Calculated properties

HfVNb2Si8 (hafnium vanadium niobium silicide) [Imm2, #44] / PBEsol / volume 15 Å³ per atom